Computed values

monoclinic HfO₂, aluminum atom occupying a hafnium lattice site neighboring an interstitial fluorine atom, charge -1, spin 1/2, about C1 symmetry, nucleus: Hf with 7 O at 2.08 to 2.28 Å and 1 F at 2.12 Å, 2.19 Å from the atom with the most spin by PBEsol on HSE06 geometries (remark: this charge is never the stable one; the isotropic part lacks core polarization) -> isotropic ¹⁷⁷Hf hyperfine coupling a -16.8 MHz, axial ¹⁷⁷Hf hyperfine coupling b (A∥ = a + 2b) -0.72 MHz